ordered Hf0.5Zr0.5O2 [No. 7], (C(O)–Sc(Hf)) defect complex, polar orthorhombic phase, Hf and Zr in alternate (001) planes, charge +2, spin 1/2, on the O site with 1 Hf and 2 Zr at a mean 2.11 Å, about C1 symmetry, nucleus: Sc with 6 O at 2.04 to 2.17 Å and 1 C at 2.26 Å, part of the defect, 2.26 Å from the atom with the most spin; PBEsol on HSE06 geometries (remark: not checked against measurements); ⁴⁵Sc quadrupolar coupling constant CQ 20.2 MHz